First-principles data

tetragonal MgCdSi₂As₄ (space group I4̄) by HSE → lattice contribution to the thermal conductivity at 300 K, maximum over all directions (Boltzmann transport, HSE06) 10.89 W/m-K
tetragonal BiAlTeCl₄ (space group I4̄) by r2SCAN+rVV10 → theoretical density 3.93 g/cm3, energy above the convex hull of competing phases 10 meV per atom, cohesion energy 3.36 eV/atom
CsAg3Se2 (space group C2/m) by r2SCANh → E_form -0.58 eV/atom
Be2TeS (space group I-42d) by r²SCAN → r2SCAN phonon thermal conductivity in the a direction at 300 K from Boltzmann transport theory 30.74 W/m-K, BTE-calculated b-direction phonon thermal conductivity κph at 300 K in r2SCAN 30.74 W/m-K, c-axis lattice thermal conductivity at 300 K from the Boltzmann transport equation with r2SCAN 34.61 W/m-K, r2SCAN BTE mean free path Λ50 at 50% thermal conductivity accumulation at 300 K 359.7 nm, mean κ_lat at 300 K with no phonon–isotope scattering (r2SCAN phonon BTE) 36.94 W/m-K, four-phonon scattering fraction for heat-carrying modes at 300 K from the Boltzmann transport equation with r2SCAN 3.3 %